First-principles data

At the r2SCAN+rVV10 level, the reaction Zn(C2H5)2(g) → ZnC2H5* + C2H5* (dissociative adsorption; ZnC2H5 goes to the N atom and C2H5 to the In atom) at two bonded surface atoms (bare In and bare N) on clean (10-10) face of InN (1.61 nm² cell) shows an interatomic distance of the newly created Zn-N bond in the reaction product of 1.84 angstrom and an interatomic distance of the newly created C-In bond in the reaction product of 2.19 angstrom.